DFT results

We ran r²SCAN+rVV10 on rhombohedral EuGa2I6 [No. 146] and found that its magnetisation is 0.22 T.